| formula | system | theory | remark | result |
|---|---|---|---|---|
| Σ9 (114)[1-10] symmetric tilt grain boundary in bcc W | loaded normal to the GB at 0 K, lateral dimensions fixed, 34-site bicrystal, minimum width 4.5 Å, GB spacing 13 Å, 520 eV cutoff, strain relative to the clean bicrystal length, tension positive | PBEsol | - | normal stress at 0% strain 0.2 GPa; normal stress at 3% strain 12.0 GPa; normal stress at 6% strain 21.7 GPa; normal stress at 9% strain 29.2 GPa; normal stress at 12% strain 34.3 GPa; normal stress at 13.5% strain 35.6 GPa |
| a free-standing (011) film of 8 cation layers cut from polar orthorhombic (Pca21) HfO2 | polar axis c, with 3 × (O replaced by NH) on each face per 37 Å² cell | r2SCAN+rVV10 | not checked against measurements | ΔE_bulk of the parent phase relative to the m-phase (P21/c) 44.8 meV per cation |
| the fifth intermediate in the aqueous cleavage of the Si-N bond of Si(NH2)3-N(CH3)SiH3 (a cluster model of SiCN) by HF with H3O⁺ | 3 further explicit waters, etchant at 1 mol/L, its parts already together, associative path; at this point: adduct | ωB97M-V/SMD//B3LYP-D4 | - | Wiberg bond index of the Si–N bond to the leaving group 0.42; IAO-derived charge of the silicon center 1.76 e; leaving N atom charge (IAO) -0.76 e |
| [La(OH)3(H2O)4](aq) ⇌ [La(OH)4(H2O)]⁻(aq) + 2 H2O + H⁺(aq) | - | ωB97M-V/C-PCM//B3LYP-D4 with no outer waters and a literature proton hydration energy | the same calculation in ωB97M-V/SMD missed its lab check | acid dissociation constant (pKa) at 25 °C 11.2 |
| H2S at the mono-H-terminated Si(110) surface, one H per topmost Si | coverage 0.80 × 10¹⁴ cm⁻², molecular state | r2SCAN+rVV10 | - | net QTAIM charge of the adsorbate 0.00 e; change in vacuum level on adsorption -0.01 eV |
| fluorinated β-phase Ga2O3(010) with 11.6 F per square nanometre | reaction Ga(dmae)2* + F* → Ga vacancy + GaF(dmae)2(g) (dmae = 2-dimethylaminoethoxide) at a top Ga atom (originally bonded to 3 F and 2 O), cell area 1.37 nm² | RPBE//r2SCAN+rVV10 | not checked against measurements; a state may be metastable; the surface is metastable, as it has a lower form | E_des of the etch product 1.39 eV |
| α-PbO2-type polymorph of TiO2 with 2 Al-for-Ti and 2 Cl-for-O substitutions in 8 f.u. | lowest-energy configuration found, zero stress | LDA | the same calculation in r2SCAN+rVV10 missed its lab check; the α-PbO2-type cell is partly reconstructed; these methods wrongly put other TiO2 phases below rutile; the α-PbO2-type cell's phonons weren't tested | E_rel (rutile reference) -34.5 meV per formula unit |
| amorphous In-Ga-Zn-O (In:Ga:Zn = 1:1:4) | O atom (of a hydroxyl; neighbours Ga at 1.90 Å (which has 4 O), Zn at 2.04 Å (4 O); H at 0.981 Å; 0.98 Å from the defect) at interstitial H (charge +1; as a hydroxyl; nearest metals Ga at 2.4 Å, Zn at 2.6 Å, In at 2.6 Å, Ga at 3.1 Å and Ga at 3.5 Å), broadened by 1 eV, energy scale aligned to the experimental peak of ZnO | LAK with a full core hole on r2SCAN geometries | not checked against measurements; a learned potential made the glass | oxygen K-edge photoabsorption cross section at peak 1 of 3 1.06 Mb; O K-edge XAS intensity at the top of peak 2 of 3 (as a cross section) 1.61 Mb; O K-edge XANES intensity at the top of peak 3 of 3 (as a cross section) 0.38 Mb |
| the gas-phase dissociative electron attachment e⁻ + NI2 → NI + I⁻ | - | r2SCAN-D4//ωB97X-D3(BJ) | not checked against measurements | thermochemical threshold at 0 K -1.72 eV |
| the gas-phase reaction Si(CH3)3(N(C(CH3)(NCH3))(CH3)) → HMe-amd + Si(CH2)(CH3)2 | HMe-amd: N,N'-dimethylacetamidine | transition-state theory on CCSD(T)//PBE0-D3(BJ) with Lindemann falloff | the same calculation in ωB97M-V missed its lab check on main-group rates | log10 k(T, p) in s⁻¹ for T = 300 °C, p = 100 Pa, bath gas N2 -11.7 |
| amorphous Al2O3 with 7.2 OH/nm² | reaction O-H* + MoCl5 → O-MoCl4* + HCl at a full inhibitor layer of butanoic acid (bound by nPrCOOH + OH* → C4H7O2* + H2O; 4.5 per nm²), 1.11 nm² surface unit cell, gas-phase pressure of 10 Pa | transition-state theory on rev-vdW-DF2//r2SCAN+rVV10 | not checked against measurements; from a constrained structure, not a true saddle; one patch of a glass that a learned potential made; the slab has a lower form; with estimated vibrations | log10 of the rate constant from the adsorbed state in s⁻¹ at 400 °C -19.3 |
| formation of SiH3CH2 and H2O from SiH3CH3 and OH via gas-phase abstraction | - | PW6B95-D3(BJ)//ωB97X-D3(BJ) | - | ΔH_r(T = 298 K) -63.6 kJ/mol |